Simulation summary

Sc3Au2Al4 (C2/m); DFT-r2SCAN; volume: 18 Å³/atom
Pt2Ag3Au2 (C2/m); DFT-r2SCAN; states at Fermi level with spin-orbit coupling: 0.30 per eV per atom
monoclinic Sr5PdPt (P21/m); DFT-r2SCAN; states at Fermi level with spin-orbit coupling: 0.53 per eV per atom
triclinic ZnInGaSe2S2 (P1); DFT-r2SCAN; shear modulus: 23.3 GPa; Young's modulus: 58.8 GPa; Poisson ratio: 0.26; density: 4.58 g/cm³; hydrostatic bulk modulus: 41.2 GPa; universal anisotropy index: 1.1
orthorhombic La3Au2Zn2Ge4 (Immm); DFT-r2SCAN; volume: 22 Å³/atom
trigonal BaTaNbS6 (P3); r²SCAN+rVV10; electrons per atom (filled shells, Ba 5p): 6.0; band centre from the valence band top (filled shells, Ba 5p): -12.38 eV; electrons per atom (filled shells, Ta 5d): 3.5; electrons per atom (filled shells, Nb 4d): 3.7; electrons per atom (filled shells, S 3p): 4.6; band centre from the valence band top (filled shells, S 3p): -2.42 eV
SrAu3Sb2 (P-1); r²SCAN+rVV10; states at the Fermi level: 0.16 per eV per atom
KPbCrF6 (P-31c); r²SCAN+U; mean electron effective mass: 1.50 m_e
monoclinic MnSn2F6 (C2/c); r²SCAN+U; elastic constant (C46): -3.3 GPa
tetragonal NaLi2TlI4 (I-42m); r²SCAN+rVV10; formation energy: -1.1 eV/atom
rhombohedral Hf3Co4Zn (R-3m); DFT-r2SCAN; interband ε2 (0.5 eV): 53; interband ε2 (0.75 eV): 26; interband ε2 (1 eV): 14; interband ε2 (1.25 eV): 12; interband ε2 (1.5 eV): 16; interband ε2 (2 eV): 18
monoclinic Li4Mn3V(PO4)4 (Pm); r²SCAN+U; electron density of states mass: 0.39 m_e; effective density of conduction states at 300 K: 6.1e+18 per cm³; distance to the next conduction band of its spin: 0.56 eV; distance to the conduction bottom of the other spin: 0.04 eV; hole mass: 13 m_e; hole density of states mass: 8.1 m_e
rhombohedral Ni3VSb2(PO4)6 (R3); r²SCAN+U; hole mass (in the ab plane): 24 m_e
triclinic AgBSe2 (P-1); r²SCAN+rVV10; mean Bader charge (Ag): 0.31 e; mean Bader charge (B): 0.84 e; mean Bader charge (Se): -0.58 e
Ba2CaWN4 (Pbca); r²SCAN+SOC; valence spin splitting: 0.00 meV; valence spin splitting coefficient α: 0.00 eV Å; conduction spin splitting: 0.00 meV; conduction spin splitting coefficient α: 0.00 eV Å
tetragonal CuAl (P4/nmm); DFT-r2SCAN; nearest neighbours (Cu–Al): 2.53 Å
SrNb2O6 (P63/mcm); DFT-r2SCAN; mean Bader charge (Sr): 1.72 e; mean Bader charge (Nb): 2.86 e; mean Bader charge (O): -1.24 e
Hf2ZnC (R-3m); DFT-r2SCAN; field gradient Vzz (Hf): 13.4 ×10²¹ V/m²; field gradient's asymmetry (Hf): 0.00; quadrupole coupling size (Hf): 1092 MHz; highest NQR line (Hf): 234 MHz; field gradient Vzz (Zn): -9.37 ×10²¹ V/m²; field gradient's asymmetry (Zn): 0.00
monoclinic Sc4PTe2Se (P2/m); DFT-r2SCAN; elastic constant (C11): 140 GPa; elastic constant (C12): 41.0 GPa; elastic constant (C13): 50.8 GPa; elastic constant (C22): 144 GPa; elastic constant (C23): 52.6 GPa; elastic constant (C33): 137 GPa
MgCo2SbO6 (R3); r²SCAN+U; mean electron effective mass: 3.40 m_e
monoclinic ZnTiV(PO4)3 (Cc); r²SCAN+U; field gradient Vzz (Zn): -2.42 ×10²¹ V/m²; field gradient's asymmetry (Zn): 0.34; quadrupole coupling size (Zn): 7.14 MHz; highest NQR line (Zn): 2.09 MHz; field gradient Vzz (Ti): -0.49 ×10²¹ V/m²; field gradient's asymmetry (Ti): 0.58
HfZr2InN (P4/mmm); DFT-r2SCAN (remark: elastically unstable); density: 8.95 g/cm³
orthorhombic LiBa2Ag4Al5 (Amm2); DFT-r2SCAN; unscreened plasma energy of free electrons: 2.87 eV; least unscreened plasma energy over polarisations: 2.75 eV; lowest plasmon: 10.44 eV; plasmonic quality −ε1/ε2 at 633 nm: 0.10; sunlight absorbed by an opaque piece: 41 %; daylight through a 10 nm film: 22 %
Ca3RhIn3Ge2 (P-62m); DFT-r2SCAN; electrons per atom (filled shells, Ge 4s): 1.5; band centre from the Fermi level (filled shells, Ge 4s): -8.10 eV; electrons per atom (filled shells, Ge 4p): 3.6; band centre from the Fermi level (filled shells, Ge 4p): -1.93 eV